DFT results

We ran r2SCAN+rVV10 with HSE06 band edges on Fm-3m TbAs(100) on R-3m NaYS2(10-14) (remark: this method failed a lab check: a barrier's change between two metals on one substrate; 4f levels left out) and found that its n-type Schottky barrier height is 0.796 eV and its p-type Schottky barrier height is 2.39 eV. When a cubic TaC(100) contact on SiC(110) [F-43m] is calculated with r2SCAN+rVV10 with HSE06 band edges (remark: this method failed a lab check: a barrier's change between two metals on one substrate), the n-type Schottky barrier height is 0.483 eV and the p-type Schottky barrier height is 1.74 eV. When an orthorhombic Cu<sub>3</sub>Al(100) contact on rhombohedral BaTiO<sub>3</sub>(11-20) is calculated with r2SCAN+rVV10 with HSE06 band edges (remark: this method failed a lab check: a barrier's change between two metals on one substrate), the n-type Schottky barrier height is 0.223 eV and the p-type Schottky barrier height is 3.44 eV. When a cubic Ag(111) contact on hexagonal GaS(0001) is calculated with r2SCAN+rVV10 with HSE06 band edges (remark: this method failed a lab check: a barrier's change between two metals on one substrate), the n-type Schottky barrier height is 0.306 eV and the p-type Schottky barrier height is 1.97 eV. We ran r2SCAN+rVV10 with HSE06 band edges on a cubic NbIr<sub>3</sub>(110) contact on rhombohedral GaGeTe(0001) (remark: this method failed a lab check: a barrier's change between two metals on one substrate) and found that its n-type Schottky barrier height is 0.501 eV and its p-type Schottky barrier height is 0.303 eV. We ran r2SCAN+rVV10 with HSE06 band edges on C2 Ni5Ge3(100) on P-3m1 BaMg2Sb2(10-11) (remark: this method failed a lab check: a barrier's change between two metals on one substrate) and found that its n-type Schottky barrier height is 0.594 eV and its p-type Schottky barrier height is 0.572 eV. When an orthorhombic NiSb<sub>2</sub>(110) contact on orthorhombic CaZrO<sub>3</sub>(001) is calculated with r2SCAN+rVV10 with HSE06 band edges (remark: this method failed a lab check: a barrier's change between two metals on one substrate), the n-type Schottky barrier height is 1.91 eV and the p-type Schottky barrier height is 3.72 eV. We ran r2SCAN+rVV10 with HSE06 band edges on Rh(111) on top of rutile-structured GeO<sub>2</sub>(101) and found that its n-type Schottky barrier height is 1.09 eV. When an a-Ga<sub>0.8</sub>Si<sub>0.2</sub>O<sub>1.6</sub> gate dielectric on GaN is calculated with r2SCAN with hybrid band edges (remark: a learned potential made the glass; this method failed a lab check: barrier for electrons), the electron tunneling barrier is 1.07 eV. We ran r2SCAN+rVV10 with HSE06 band edges on Fd-3m Bi2Ir2O7(100) on P42/mmc PtS(101) (remark: this method failed a lab check: a barrier's change between two metals on one substrate) and found that its n-type Schottky barrier height is 0.902 eV and its p-type Schottky barrier height is 0.665 eV. When MoSi2 on Ge(001) is calculated with r2SCAN with HSE06 band edges, the n-type Schottky barrier height is 0.685 eV and the p-type Schottky barrier height is -0.0319 eV. When a rhombohedral PtCoO<sub>2</sub>(01-12) contact on tetragonal AlInP<sub>2</sub>(100) [zincblende (110)] is calculated with r2SCAN+rVV10 with HSE06 band edges (remark: this method failed a lab check: a barrier's change between two metals on one substrate), the n-type Schottky barrier height is 1.05 eV and the p-type Schottky barrier height is 1.14 eV. When the GaP(110)/In interface is calculated with r2SCAN with HSE06 band edges (remark: this method failed a lab check: a barrier's change between two contacts on one III–V crystal; this method failed a lab check: a barrier's change between two nitrides or other such compounds on Si or Ge), the n-type Schottky barrier height is 1.59 eV and the p-type Schottky barrier height is 0.642 eV. Experimentally, In on GaP has a Schottky barrier for holes of 1.04 eV ((110) face, laterally homogeneous, image-force corrected, I/V). We ran r2SCAN+rVV10 with HSE06 band edges on P6/mmm SrPd5(0001) on I4/mmm Sr2ZnN2(001), fit 2 (remark: this method failed a lab check: a barrier's change between two metals on one substrate) and found that its n-type Schottky barrier height is 0.853 eV and its p-type Schottky barrier height is 0.767 eV. When a cubic Ag(100) contact on triclinic HfZrO<sub>4</sub>(110) [baddeleyite (110)], coincidence cell 2 is calculated with r2SCAN+rVV10 with HSE06 band edges (remark: this method failed a lab check: a barrier's change between two metals on one substrate), the n-type Schottky barrier height is 1.97 eV and the p-type Schottky barrier height is 3.40 eV. When a hexagonal WC(11-20) contact on orthorhombic SrCO<sub>3</sub>(001), coincidence cell 2 is calculated with r2SCAN+rVV10 with HSE06 band edges (remark: this method failed a lab check: a barrier's change between two metals on one substrate), the n-type Schottky barrier height is 1.05 eV and the p-type Schottky barrier height is 5.35 eV.